cubic Tl2AgCoF6 [Fm-3m] / r2SCAN / theoretical energy band gap 1.69 eV